[r²SCAN] scandium digermanide (space group Cmcm): elastic shear modulus = 60 GPa, Young's modulus = 147 GPa
[r²SCAN] Cu4Mn13Al11Te32 (space group P-4): elastic shear modulus = 14 GPa, Young's modulus = 39 GPa
[r2SCAN+U] Li4Fe2Cr3V3O16 (space group Cm): elastic shear modulus = 63 GPa, Young's modulus = 164 GPa
[r²SCAN] ZnMnSe2 (space group I-42d): elastic shear modulus = 21 GPa, Young's modulus = 56 GPa
[r2SCAN+U] La2NpO4S (space group R-3m): elastic shear modulus = 49 GPa, Young's modulus = 130 GPa
[r²SCAN] BaMg3AgIn (space group P-6m2): elastic shear modulus = 19 GPa, Young's modulus = 49 GPa
[r²SCAN] Sc4SbSeBr4 (space group P-3m1): elastic shear modulus = 11 GPa, Young's modulus = 29 GPa
[r2SCAN+U] Sr7Mn4O13 (space group P21/c): elastic shear modulus = 54 GPa, Young's modulus = 135 GPa
[r²SCAN] AgCuIn2S4 (space group R3m): elastic shear modulus = 19 GPa, Young's modulus = 53 GPa
[r²SCAN] CaLu3AlSiO9 (space group P21/c): elastic shear modulus = 64 GPa, Young's modulus = 166 GPa
[r2SCAN+rVV10] LiHfZrIr2CuSn2 (space group R3m): elastic shear modulus = 49 GPa, Young's modulus = 134 GPa
[r²SCAN] Re3CoOs (space group Pmma): elastic shear modulus = 184 GPa, Young's modulus = 469 GPa